When cubic Ge (100)/orthorhombic MgSiN<sub>2</sub> (100) is calculated with r²SCAN+rVV10 with HSE06 band edges, the valence band lineup (Ge measured from MgSiN<sub>2</sub>) is 2.42 eV and the conduction band lineup (Ge measured from MgSiN<sub>2</sub>) is -2.50 eV.
When cubic GaP (110)/tetragonal WO<sub>3</sub> (001), lattice match 2 is calculated with r²SCAN+rVV10 with HSE06 band edges, the valence band lineup (GaP measured from WO<sub>3</sub>) is 1.31 eV and the conduction band lineup (GaP measured from WO<sub>3</sub>) is 1.86 eV.
When tetragonal MgF<sub>2</sub> (110)/cubic PbS (110), lattice match 3 is calculated with r²SCAN+rVV10 with HSE06 band edges, the valence band lineup (MgF<sub>2</sub> measured from PbS) is -6.42 eV and the conduction band lineup (MgF<sub>2</sub> measured from PbS) is 2.77 eV.
When R-3m SmSI(0001) on P-4m2 InGaAs2(100) [zincblende (110)] is calculated with r²SCAN+rVV10 with HSE06 band edges (remark: 4f levels left out), the valence band lineup (SmSI measured from InGaAs<sub>2</sub>) is -2.08 eV and the conduction band lineup (SmSI measured from InGaAs<sub>2</sub>) is 0.534 eV.
When rhombohedral CaCO<sub>3</sub> (21-34)/tetragonal CuGaS<sub>2</sub> (110) is calculated with r²SCAN+rVV10 with HSE06 band edges, the valence band lineup (CaCO<sub>3</sub> measured from CuGaS<sub>2</sub>) is -2.87 eV and the conduction band lineup (CaCO<sub>3</sub> measured from CuGaS<sub>2</sub>) is 2.08 eV.
When Fm-3m ZrO2(110) on Fm-3m MgO(100), fit 2 is calculated with r²SCAN+rVV10 with HSE06 band edges, the valence band lineup (ZrO<sub>2</sub> measured from MgO) is 0.442 eV and the conduction band lineup (ZrO<sub>2</sub> measured from MgO) is -1.26 eV.
We ran r²SCAN+rVV10 with HSE06 band edges on Fm-3m Ar(110) on Pbcn CaNb2O6(010) and found that its valence band lineup (Ar measured from CaNb<sub>2</sub>O<sub>6</sub>) is -2.54 eV and its conduction band lineup (Ar measured from CaNb<sub>2</sub>O<sub>6</sub>) is 2.59 eV.
We ran r²SCAN+rVV10 with HSE06 band edges on rhombohedral Sb<sub>2</sub>Te<sub>3</sub> (0001)/hexagonal CdSe (10-10), lattice match 3 and found that its valence band lineup (Sb<sub>2</sub>Te<sub>3</sub> measured from CdSe) is 0.802 eV and its conduction band lineup (Sb<sub>2</sub>Te<sub>3</sub> measured from CdSe) is -0.444 eV.